formula; space group; functional; maximum eigenvalue of the hole effective-mass tensor [m_0]; separation ΔE between the top valence band and the next lower band at the hole band edge [eV]; minimum splitting between the top two valence bands near the VBM [eV]; energy separation between the VBM and the opposite-spin valence band edge [eV]
cubic CdO2; Pa-3; r²SCAN; 1.24; 0.00; 0.00; 0.00